Computed values

r2SCAN meta-GGA gives chalcopyrite CuBSe2 (+0.5% equibiaxial strain in (100)) a median optical excitation energy of 5.011 eV, an elastic strain energy of 0.372 meV/atom and a ⟨σ∥⟩ (tension positive) of 0.747 GPa.

SOGGA predicts that Na2TeF6 (No. 149) has a median optical excitation energy of 7.795 eV.